First-principles data

1. CaCd3O4 (space group Pmmm): RPA@r2SCAN formation enthalpy -1.8 eV/atom